Calculated properties

Compound, Case, Theory, Remark, Result
amorphous InGaZnO4 of low density (5.53 g/cm³), "In atom (with a share of the trapped electrons; neighbours O at 2.04, 2.10, 2.29 and 2.37 Å; nearest metal Ga at 2.59 Å; 1.54 Å from the defect) at an O vacancy (charge 0; the missing O was bonded to 3 In and 1 Ga; nearest metals In at 1.5 Å, Ga at 1.8 Å, In at 2.6 Å, In at 2.7 Å and Ga at 3.2 Å)", r²SCAN ΔSCF, not checked against measurements; a learned potential made the glass; includes a lasting rearrangement of the glass, In 3d core-level shift (CLS) from the mean In binding energy in the pristine film 0.04 eV
amorphous ternary oxide containing indium and gallium in a mole ratio of 3 to 1, "In atom (with a share of the trapped electrons; neighbours O at 2.09, 2.26, 2.29 and 2.35 Å; nearest metal Ga at 2.75 Å; 3.53 Å from the defect) at interstitial H (charge -1; as a hydroxyl; nearest metals In at 2.6 Å, Ga at 2.8 Å, Ga at 2.8 Å, In at 2.9 Å and Ga at 3.0 Å)", r²SCAN ΔSCF, "not checked against measurements; a learned potential made the glass; it may ionize in a larger cell; metals trap two of the electrons, and in HSE06 such forms are almost never as stable as charge +1; without the cell's charged background, about 0.2 eV higher per unit of positive charge", In 3d core-level shift (CLS) from the mean In binding energy in the pristine film -0.60 eV
amorphous phase of In-Ga-Zn-O with 5:1:3 cation stoichiometry, "In atom (with a share of the trapped electrons; neighbours O at 2.07, 2.22, 2.23, 2.36 and 2.42 Å; nearest metal In at 3.01 Å; 2.06 Å from the defect) at an O vacancy (charge 0; the missing O was bonded to 4 In; nearest metals In at 1.7 Å, In at 1.9 Å, In at 2.1 Å, In at 2.6 Å and Zn at 3.2 Å)", HSE06 ΔSCF on r²SCAN geometries, not checked against measurements; a learned potential made the glass; it may ionize in a larger cell, In 3d core-level shift (CLS) from the mean In binding energy in the pristine film -0.36 eV
amorphous-phase In2O3, metal atom (of those within 4 Å) whose 1s level changes most at an O vacancy (charge +2), HSE06 ΔSCF on r²SCAN geometries, "not checked against measurements; a learned potential made the glass; without the cell's charged background, about 0.2 eV higher per unit of positive charge; some sites aren't minima in HSE06; some sites include a lasting rearrangement of the glass", "site-averaged In 3d CLS (16 In sites, site BE minus mean In BE in the defect-free film) 0.43 eV; minimum In 3d core-level binding-energy shift over 16 In sites (relative to the In mean in the defect-free film) -0.17 eV; E_b(In 3d, highest of 16 In sites) − E_b(In 3d, defect-free film mean) 0.90 eV; average In 3d chemical shift for indium bonded to 4 O (3 sites, relative to the mean indium binding energy in the defect-free film) 0.37 eV; average In 3d chemical shift for indium bonded to 5 O (13 sites, relative to the mean indium binding energy in the defect-free film) 0.44 eV"
HfO2 on InAs(001) (In-term.), "In atom (bonded to 1 H at 1.76 Å, 1 O at 2.24 Å and 2 As at 2.57 to 2.63 Å; 1.0 Å into the InAs from the interface) in a stack", r²SCAN ΔSCF on HSE06 geometries, atoms' shifts narrowly missed their lab check; one small model of the interface, In 3d CLS vs. mean BE inside InAs -0.06 eV
amorphous phase of In-Ga-Zn-O with 2:1:1 cation stoichiometry, "In atom (neighbours O at 2.02, 2.10, 2.12, 2.14 and 2.17 Å; nearest metal Ga at 3.11 Å), no defects, quench #2", LAK ΔSCF on r²SCAN geometries, not checked against measurements; a learned potential made the glass, In 3d core-level shift (CLS) from the mean In binding energy in the pristine film -0.23 eV
amorphous In-Ga-Zn oxide (In:Ga:Zn = 10:1:1), "In atom (neighbours O at 2.13, 2.15, 2.16 and 2.17 Å; H at 1.82 Å; nearest metal In at 3.17 Å; 1.82 Å from the defect) at an O vacancy holding one H (charge -1; as H on metal; the missing O was bonded to 3 In; nearest metals In at 2.1 Å, In at 2.2 Å, In at 2.3 Å, In at 2.6 Å and In at 3.6 Å)", r²SCAN ΔSCF, "not checked against measurements; a learned potential made the glass; it may ionize in a larger cell; metals trap two of the electrons, and in HSE06 such forms are almost never as stable as charge +1; without the cell's charged background, about 0.2 eV higher per unit of positive charge", In 3d core-level shift (CLS) from the mean In binding energy in the pristine film 0.37 eV
amorphous phase of In-Ga-Zn-O with 1:1:2 cation stoichiometry, "In atom (with a share of the trapped electrons; neighbours O at 2.13, 2.16, 2.22 and 2.28 Å; nearest metal In at 2.94 Å; 2.8 Å from the defect) at interstitial H (charge -1; as a hydroxyl; nearest metals Zn at 2.3 Å, In at 2.5 Å, In at 2.8 Å, Zn at 2.8 Å and Ga at 3.1 Å)", HSE06 ΔSCF on r²SCAN geometries, "not checked against measurements; a learned potential made the glass; it may ionize in a larger cell; metals trap two of the electrons, and in HSE06 such forms are almost never as stable as charge +1; includes a lasting rearrangement of the glass; without the cell's charged background, about 0.2 eV higher per unit of positive charge", In 3d core-level shift (CLS) from the mean In binding energy in the pristine film -0.86 eV